r²SCAN with spin–orbit coupling gives TiS3 in P21/m (remark: The undoped crystal's own electrons and holes change the coefficient by 10 μV/K or more up to 10¹⁹ per cm³ at 600 K and up to 10¹⁹ at 900 K, and the second set's often at heavier doping and lower temperature too. Those values hang on the gap, and on giving electrons and holes the same relaxation time. r2SCAN usually makes a gap too narrow. HSE06 gives these bands a gap of 1.08 eV) a undoped Seebeck coefficient (third, 300 K) of -808 μV/K, a undoped Seebeck coefficient (third, 600 K) of -423 μV/K and a undoped Seebeck coefficient (third, 900 K) of -258 μV/K.